r²SCAN+D3(BJ) gives Cu2SbAsS8 [#5] a harmonic average of the effective mass of holes over crystal directions of 1.683 mₑ.
PBEsol predicts that Ag2SiS2Te [Imm2] has a harmonic average of the effective mass of holes over crystal directions of 0.231 mₑ, a G_Hill of 16.70 GPa, an E_VRH of 45.88 GPa, a νH of 0.374 and an isotropic aggregate VP of 4.023 km s⁻¹.
rVV10 predicts that CaOCl [#12] (remark: doubtful) has a harmonic average of the effective mass of holes over crystal directions of 2.346 mₑ.
TM predicts that InSiCN [#156] has a harmonic average of the effective mass of holes over crystal directions of 0.534 mₑ.
r²SCAN+D3(BJ) predicts that Ag2BiGaTe4 [#82] has a harmonic average of the effective mass of holes over crystal directions of 0.492 mₑ.
HISS gives Cd4STeSe2 [#7] a harmonic average of the effective mass of holes over crystal directions of 0.372 mₑ and a mixing energy relative to Cd4SSe3 and Cd4STe3 in the Pmn21 structure of 6.170 meV per atom.
r2SCAN gives CsKHgSe2 [I-4m2] a harmonic average of the effective mass of holes over crystal directions of 0.286 mₑ.
LDA (VWN) predicts that ordered Rb0.5Li0.5Cl [#129] (remark: doubtful) has a harmonic average of the effective mass of holes over crystal directions of 1.038 mₑ.
r2SCAN gives Pb4ZnS5 [#166] a harmonic average of the effective mass of holes over crystal directions of 0.186 mₑ.
PBEsol predicts that KBaBO3 [#12] (remark: doubtful) has a harmonic average of the effective mass of holes over crystal directions of 3.665 mₑ.
r2SCAN gives Cs5AgBr4 [#139] a harmonic average of the effective mass of holes over crystal directions of 0.722 mₑ.
LDA gives K3Na3O2S [Cm] (remark: doubtful) a harmonic average of the effective mass of holes over crystal directions of 6.548 mₑ.
rev-vdW-DF2 gives Cs4TeHI [#107] a harmonic average of the effective mass of holes over crystal directions of 1.107 mₑ, a G_Hill of 5.17 GPa, an E_VRH of 13.53 GPa, a c11 of 19.56 GPa, a c12 of 5.13 GPa and a c13 of 9.21 GPa.
mTASK gives Al3PAsSb [#156] a harmonic average of the effective mass of holes over crystal directions of 0.284 mₑ.
PBEsol gives LaAsO3 [#160] (remark: doubtful: two programs disagree under PBEsol) a harmonic average of the effective mass of holes over crystal directions of 3.510 mₑ.
r²SCAN+D3(BJ) predicts that Ag2H6N2IBr [#6] (remark: doubtful) has a harmonic average of the effective mass of holes over crystal directions of 1.811 mₑ.
TM predicts that PbB2GeO6 [#148] has a harmonic average of the effective mass of holes over crystal directions of 1.655 mₑ.
mBEEF predicts that BaCaBiSbO6 [R3] has a harmonic average of the effective mass of holes over crystal directions of 1.215 mₑ and a mixing energy relative to Ca2BiSbO6 and Ba2BiSbO6 in the R-3 structure of 19.75 meV per atom.
HSE06 predicts that SrTlGaP2 [C2/m] has a harmonic average of the effective mass of holes over crystal directions of 0.093 mₑ and a mixing energy relative to SrGa2P2 and SrTl2P2 in the R-3m structure of -5.750 meV per atom.
LDA+U gives TiSiO4 [#82] (remark: doubtful) a harmonic average of the effective mass of holes over crystal directions of 1.601 mₑ.
TASK gives K3Tl2InO6 [C2/m] (remark: doubtful) a harmonic average of the effective mass of holes over crystal directions of 1.979 mₑ.
r²SCAN+rVV10 gives NaAgPtH6 [#149] a harmonic average of the effective mass of holes over crystal directions of 0.585 mₑ.
EV93 predicts that VCoSi [#216] (remark: doubtful) has a harmonic average of the effective mass of holes over crystal directions of 0.727 mₑ.
r²SCAN+rVV10 gives Y2AlInCl8 [#2] a harmonic average of the effective mass of holes over crystal directions of 1.499 mₑ.
r2SCAN predicts that SrCaSc2N2O2 [#6] (remark: doubtful) has a harmonic average of the effective mass of holes over crystal directions of 1.419 mₑ.
LAK predicts that Mg4Te2SSe [#25] (remark: doubtful) has a harmonic average of the effective mass of holes over crystal directions of 0.736 mₑ.
LDA gives InScAl3N5 [R3m] a harmonic average of the effective mass of holes over crystal directions of 0.786 mₑ.
LDA gives Ba3SSe2 [#164] a harmonic average of the effective mass of holes over crystal directions of 0.500 mₑ.
r2SCAN gives GaAlSe2 [Pnma] (remark: doubtful) a harmonic average of the effective mass of holes over crystal directions of 0.791 mₑ.
LDA predicts that ScBN2 [#160] (remark: doubtful) has a harmonic average of the effective mass of holes over crystal directions of 0.708 mₑ.
optB86b-vdW gives Cs2Na2PoTe [#74] a harmonic average of the effective mass of holes over crystal directions of 0.848 mₑ.
r2SCAN gives MgZnGeSeS3 [#1] (remark: doubtful) a harmonic average of the effective mass of holes over crystal directions of 0.560 mₑ.